Q: What does r2SCAN give for a Ga atom (bonded to 5 O; 2.41 Å from the defect) at interstitial H (charge +1; as a hydroxyl; nearest metals Ga at 2.4 Å, Ga at 2.4 Å, Ga at 2.4 Å, In at 2.8 Å and In at 2.9 Å) in a-In-Ga-O (cation ratio In:Ga = 2:1) (remark: such values missed their lab check; a learned potential made the glass; the sign means little, as η is near 1)?
A: The ⁷¹Ga C_Q is 11.1 MHz and the quadrupolar asymmetry parameter ηQ is 0.99.

Q: What does HSE06 on r2SCAN geometries give for a Ga atom (bonded to 4 O at 1.81 to 1.90 Å) in a-In-Ga-O (cation ratio In:Ga = 1:5) (defect-free, quenched sample 7) (remark: such values missed their lab check; a learned potential made the glass)?
A: The ⁷¹Ga C_Q is 15.9 MHz.